DFT-r2SCAN gives the Fe_Ir defect in CoIrSr2Si2 (P-4m2, tetragonal) (1 in every 4 substituted) a substitution energy E_sub of 1.86 eV.
MACE-MPA-0 (machine-learned potential) gives LaB7C (P-6m2, hexagonal) an average volume per atom of 13.7 Å^3/atom.
HSEsol predicts that the (100) ordered In0.5Al0.5S surface (C2, monoclinic) (10.0 Å thick) (remark: doubtful: it includes the strain energy of another functional's geometry) has a γ_surf of 0.10 J m-2.
DFT-HSE06 predicts that the (010) MoVAs4 surface (Cm, monoclinic) (9.8 Å thick) has a vacuum work function of 4.64 eV.
r2SCAN+SOC predicts that CsCl-type ruthenium monosilicide has a DOS within ~0.4 eV of EF of 0.131 states/eV per atom.
TASK gives the (001) surface plane of titanium orthosilicate (TiSiO4) (P-42_1m, tetragonal) (17.1 Å thick) an ionization potential of 5.00 eV.
MACE-MPA-0 (machine-learned potential) predicts that Cd8Se3STe4 (Pm, monoclinic) has a formation energy of -0.54 eV/atom.
DFT-HSE06 gives As substituting for S in CdHg2SSe2 (Cm) (1 in 6) a substitution energy E_sub of 2.01 eV.
DFT-HSE06 predicts that the neutral V_O defect (site 2 of 4) in NbTaAl2O8 (C2, monoclinic) (24-atom supercell, referenced to the pure elements) (remark: doubtful: it includes the strain energy of another functional's geometry) has an E_form of 5.50 eV.
DFT-PBEsol predicts that W2NbTa3Hf2Si4 (Pm, monoclinic) has an average volume per atom of 15.9 Å^3/atom.
DFT-r2SCAN predicts that the (110) InAgLaMg surface (F-43m, cubic) (7.7 Å thick) has an average nearest-neighbor distance ⟨dNN⟩ of 3.048 Å, a slab thickness between the outermost nuclei of 5.915 Å and a shortest interatomic distance of 2.996 Å.
DFT-r2SCAN gives InZnN (P4/nmm, tetragonal) an average volume per atom of 15.4 Å^3/atom.
PET-OMat-S+D3(BJ) (machine-learned potential) gives the In_Al defect in magnesium aluminum oxide spinel (1 in every 16 substituted) a substitution energy E_sub of 4.54 eV.
DFT-HSE06 predicts that the neutral As_i defect in ZrHf3Sb2As2 (P3m1, trigonal) (32-atom supercell, referenced to the pure elements) (remark: doubtful: it includes the strain energy of another functional's geometry) has an E_form of 3.12 eV.
HSEsol gives the S_P defect in Pt6Y2P (C2/m, monoclinic) (25% S substitution) a DOS within ~0.4 eV of EF of 0.294 states/eV per atom.
PET-MAD-S 1.6 (machine-learned potential) gives In2Sb4TeSe7 (Pm, monoclinic) (remark: doubtful: it includes the strain energy of another functional's geometry) a formation energy of -0.33 eV/atom.
DFT-PBEsol gives the (111) Co6Ti2B surface (Fm-3m, cubic) (4.2 Å thick) a net spin moment of 0.52 Bohr magnetons per atom.
DFT-HSE06 gives the (11-20) RhMnAs surface (P6_3mc, hexagonal) (4.0 Å thick) a DOS within ~0.2 eV of EF of 0.404 states/eV per atom, a spin polarisation near the Fermi level of -10.08 % and a maximum site-projected spin moment of 4.360 μB.
DFT-r2SCAN predicts that the (110) surface of La2InGa (Fm-3m) (8.1 Å film) has a DOS within ~0.2 eV of EF of 1.155 states/eV per atom.
TM predicts that Pb2Si (Fm-3m, cubic) has an average volume per atom of 28.4 Å^3/atom.
DFT-HSE06 predicts that the neutral V_Sn defect in SnSi2Ge3 (Cc, monoclinic) (supercell size: 36 atoms) has a calculated largest spacing between adjacent energy levels near the Fermi level of 0.345 eV and a calculated energy of the lowest unoccupied state relative to the highest occupied state of 0.000 eV.
r2SCAN+SOC gives the (100) surface of MgLaGa2Al (I-4m2) (10.8 Å film) a vacuum work function of 3.91 eV.
vdW-DF3-opt2 predicts that the (001) CuNi4Se8 surface (F-43m, cubic) (14.8 Å thick) has a DOS within ~0.2 eV of EF of 0.600 states/eV per atom.
DFT-HSE06 gives the neutral O_i defect in Bi4AgPd3Sr2 (P-4m2, tetragonal) (30-atom supercell, referenced to the pure elements) (remark: doubtful: it includes the strain energy of another functional's geometry) an E_form of -1.32 eV.
DFT-PBEsol gives the (110) NiPt2Fe2Mn surface (P4/mmm, tetragonal) (7.6 Å thick) (remark: not the ground state) a vacuum work function of 4.83 eV.
DFT-r2SCAN gives NbTi4ZrN6 (P3m1, trigonal) a lattice parameter along the a axis of 3.051 Å and a cell length c of 15.05 Å.
DFT-r2SCAN predicts that Ni5PdFe6 (Cmmm, orthorhombic) has a formation energy of -0.09 eV/atom.
DFT-r2SCAN gives a neutral Mg-on-Ca antisite in CaMg2PBi (P3m1) (45-atom cell, from the pure elements) an E_form of 2.05 eV.
DFT-r2SCAN predicts that the neutral V_Sr defect in Zn7IrSr2 (P-4m2, tetragonal) (30-atom supercell, referenced to the pure elements) has an E_form of 3.18 eV.
DFT (LDA) predicts that Zn2La3 (I4/mmm, tetragonal) (remark: doubtful: it includes the strain energy of another functional's geometry) has a formation energy of -0.21 eV/atom.
optPBE-vdW predicts that the (110) ordered Sr0.5Ca1.5Zn surface (P4mm, tetragonal) (10.5 Å thick) (remark: doubtful) has a DOS within ~0.2 eV of EF of 1.041 states/eV per atom.
DFT-r2SCAN gives the neutral Bi_La defect in BiNiLaBaO6 (Cm, monoclinic) (supercell size: 40 atoms) a mean radial displacement of the defect's first coordination shell (positive outward) of 0.031 Å and a displacement d_max of the most displaced host atom of 0.506 Å.